Calculated properties

## Sc3Pt2Si3 (Cmcm)
r2SCAN meta-GGA results
real part ε1 of the complex permittivity for 633 nm light: 2.3
absorptive part ε2 of the complex permittivity for 633 nm light: 16

## RbNa2Si17 (Fd-3m)
r2SCAN meta-GGA results
real part ε1 of the complex permittivity for 633 nm light: 7.9
absorptive part ε2 of the complex permittivity for 633 nm light: 1.2

## NiRh4CuIn2 (P4/mmm)
r2SCAN meta-GGA results
real part ε1 of the complex permittivity for 633 nm light: -5.0
absorptive part ε2 of the complex permittivity for 633 nm light: 22

## rhombohedral Cr3 V4 (#166)
r2SCAN meta-GGA results
real part ε1 of the complex permittivity for 633 nm light: -0.16
absorptive part ε2 of the complex permittivity for 633 nm light: 32

## rhombohedral B1 Y1 (#166)
r²SCAN+rVV10 results
real part ε1 of the complex permittivity for 633 nm light: -2.3
absorptive part ε2 of the complex permittivity for 633 nm light: 10

## monoclinic Zn2 Zr3 (#12)
r2SCAN meta-GGA results
real part ε1 of the complex permittivity for 633 nm light: 2.7
absorptive part ε2 of the complex permittivity for 633 nm light: 24

## monoclinic As4 Mo3 Ti1 (#6)
r2SCAN meta-GGA results
real part ε1 of the complex permittivity for 633 nm light: 5.1
absorptive part ε2 of the complex permittivity for 633 nm light: 19

## cubic Am2 Mn2 O7 (#227)
r²SCAN+U results
real part ε1 of the complex permittivity for 633 nm light: 3.5
absorptive part ε2 of the complex permittivity for 633 nm light: 1.5

## tetragonal Ag1 Al3 Ge4 La2 (#115)
r2SCAN meta-GGA results
real part ε1 of the complex permittivity for 633 nm light: -2.2
absorptive part ε2 of the complex permittivity for 633 nm light: 27

## Sr2MgGeN (P4/mmm)
r2SCAN meta-GGA results
real part ε1 of the complex permittivity for 633 nm light: 7.4
absorptive part ε2 of the complex permittivity for 633 nm light: 6.6

## hexagonal Mg2 P7 Rh12 (#174)
r2SCAN meta-GGA results
real part ε1 of the complex permittivity for 633 nm light: 6.2
absorptive part ε2 of the complex permittivity for 633 nm light: 21

## orthorhombic Co1 Ga4 Sc1 (#63)
r2SCAN meta-GGA results
real part ε1 of the complex permittivity for 633 nm light: 1.9
absorptive part ε2 of the complex permittivity for 633 nm light: 27

## hexagonal Ge1 Ni2 Y1 (#194)
r2SCAN meta-GGA results
real part ε1 of the complex permittivity for 633 nm light: -1.2
absorptive part ε2 of the complex permittivity for 633 nm light: 12

## tetragonal Al2 Ni5 Ti1 (#139)
r2SCAN meta-GGA results
real part ε1 of the complex permittivity for 633 nm light: -4.1
absorptive part ε2 of the complex permittivity for 633 nm light: 34

## La2IrCu3Ga4 (P-4m2)
r2SCAN meta-GGA results
real part ε1 of the complex permittivity for 633 nm light: -7.4
absorptive part ε2 of the complex permittivity for 633 nm light: 16

## monoclinic Ag1 Au7 Ga3 (#12)
r2SCAN meta-GGA results
real part ε1 of the complex permittivity for 633 nm light: -20
absorptive part ε2 of the complex permittivity for 633 nm light: 17

## tetragonal Ag2 Ni1 Pt5 (#139)
r2SCAN meta-GGA results
real part ε1 of the complex permittivity for 633 nm light: -16
absorptive part ε2 of the complex permittivity for 633 nm light: 24

## trigonal Au2 Ba1 Ga2 Sn1 (#164)
r2SCAN meta-GGA results
real part ε1 of the complex permittivity for 633 nm light: -10
absorptive part ε2 of the complex permittivity for 633 nm light: 15

## Mg3PdPt2Ga3 (P-62m)
r2SCAN meta-GGA results
real part ε1 of the complex permittivity for 633 nm light: -17
absorptive part ε2 of the complex permittivity for 633 nm light: 20

## hexagonal Ca3 Cr1 N3 (#176)
r2SCAN meta-GGA results
real part ε1 of the complex permittivity for 633 nm light: 8.6
absorptive part ε2 of the complex permittivity for 633 nm light: 4.2

## hexagonal Ag1 As2 Au1 Ba2 (#187)
r²SCAN+rVV10 results
real part ε1 of the complex permittivity for 633 nm light: 16
absorptive part ε2 of the complex permittivity for 633 nm light: 10

## tetragonal Ir5 Mo1 V4 (#123)
r2SCAN meta-GGA results
real part ε1 of the complex permittivity for 633 nm light: 9.5
absorptive part ε2 of the complex permittivity for 633 nm light: 37

## rhombohedral Ca4 Pd3 (#166)
r2SCAN meta-GGA results
real part ε1 of the complex permittivity for 633 nm light: -9.5
absorptive part ε2 of the complex permittivity for 633 nm light: 11

## hexagonal Al3 Ni2 Pt1 Zr3 (#189)
r2SCAN meta-GGA results
real part ε1 of the complex permittivity for 633 nm light: 1.2
absorptive part ε2 of the complex permittivity for 633 nm light: 22